First-principles data

DFT-HSE06 gives orthorhombic Mn3Al2Ge (Cmmm, no. 65) a net magnetization of 1.60 μB per atom.

DFT (LDA) gives Nb7Sn (I4/mmm) (+2.4% biaxial strain in the (110) plane, other dimensions held) a density of states within about 0.2 eV of the Fermi energy of 1.272 states/eV per atom.

DFT-r2SCAN predicts that tetragonal LaCuV2O7Cl (P4/mmm, no. 123) has a degree of spin polarisation around EF of -20.90 % and a largest atomic spin magnetic moment of 0.622 μB.

DFT (LDA) gives trigonal ScInPbI6 (P312, no. 149) (remark: doubtful: it includes the strain energy of another functional's geometry) a formation energy from the elements of -1.17 eV/atom.

DFT-r2SCAN predicts that trigonal Mg3Pd4Hg2 (P-3m1, no. 164) has a V/N of 16.9 A^3/atom.

DFT (LDA) predicts that Cu2AgSb (P4/mmm) has a density of states within about 0.2 eV of the Fermi energy of 0.301 states/eV per atom.

WC gives tetragonal LaMn2SiGeC (P4mm, no. 99) a net magnetization of 0.72 μB per atom.

EAM (force field) predicts that cubic MoCo4Pt (F-43m, no. 216) ((001)-plane biaxial strain: +1%) has a V/N of 12.7 A^3/atom.

DFT-PBEsol gives orthorhombic HfSi2O6 (C222, no. 21) (under 10 GPa) a CBM effective mass of 0.60 m_e.

rVV10 gives C4Cl4S3 (P-1) a formation energy from the elements of -0.06 eV/atom.

DFT-PBEsol gives Ca2CoO3 (Immm) (on the lattice of Ca2MnO3) a net magnetization of 0.00 μB per atom.

PET-OMat-S (machine-learned potential) gives HgS (I-4m2) an isotropic shear modulus μ (Hill approximation) of 17.40 GPa, a Young's modulus (Voigt–Reuss–Hill average) of 46.46 GPa, a single-crystal elastic constant C11 of 76.28 GPa, a single-crystal elastic constant C12 of 23.64 GPa, a single-crystal elastic constant C13 of 40.80 GPa and a single-crystal elastic constant C33 of 59.47 GPa.

DFT-r2SCAN gives monoclinic ordered Ta0.2Nb0.8Ru (P2/m, no. 10) a V/N of 15.8 A^3/atom.

r²SCAN+rVV10 gives cubic AgTlGeF6 (F-43m, no. 216) a V/N of 16.6 A^3/atom.

PBEsol+DMFT predicts that Fe2CoNi (P4/mmm) (on the lattice of Fe2NiPt) has a largest local d moment surviving at long times in the paramagnet of 2.298 μB and a largest instantaneous d-shell magnetic moment of 2.634 μB.

DFT-HSE06 gives hexagonal MgZnPb (P6_3/mmc, no. 194) a density of states within about 0.2 eV of the Fermi energy of 0.424 states/eV per atom.